Task: estimate the r2SCAN+rVV10 result for a wurtzite Al0.67Sc0.33N(0001) film sandwiched between two Pt(111) electrodes under short-circuit boundary conditions (8 cation planes thick, ordered alloy with zigzag chains of the rarer cation, fcc Pt strained to fit the film, abrupt single-domain model, polarized from bottom to top, with one N vacancy in the layer of cation plane 4 from the bottom, one per 55 Å², neutral cell) (remark: not checked against measurements).
Answer: defect formation energy of the vacancy (chemical potential from N2 at 0 K, no correction applied) 4.09 eV, number of electrons accepted from the defect by the atoms of the bottom electrode itself, from Bader charge analysis 0.18 and Bader electron transfer from the defect to the top electrode atoms 0.14

Q: What does RPBE on r2SCAN+rVV10 geometries give for a shorted Hf0.5Zr0.5O2-based FeCAP (Pca21 phase, (111) orientation) with Ir(111) electrodes (6 cation planes thick, ordered alloy, fcc Ir strained to fit the film, abrupt single-domain model, polarization counted from cubic fluorite, polarized from bottom to top, with one O vacancy just under cation plane 6 from the bottom (by its place in the cubic fluorite), on a site that is threefold in the bulk, one per 45 Å², neutral cell) (remark: not checked against measurements; the vacancy moved to another sort of site, and these values are for that one)?
A: The defect formation energy of the vacancy (chemical potential from O2 at 0 K, no correction applied) is 2.72 eV.

Q: What does PBEsol on r2SCAN+rVV10 geometries give for a (001)-oriented polar orthorhombic Hf0.5Zr0.5O2 film (space group Pca2_1) between two short-circuited CoAl(110) electrodes (8 cation planes thick, ordered alloy, CsCl-type CoAl strained to fit the film, abrupt single-domain model, polarization counted from cubic fluorite, polarized from bottom to top, with one O vacancy in the outermost layer at the bottom interface, one per 79 Å², neutral cell) (remark: not checked against measurements; the electrode is strained by up to 6.9%)?
A: The defect formation energy of the vacancy (chemical potential from O2 at 0 K, no correction applied) is 3.87 eV.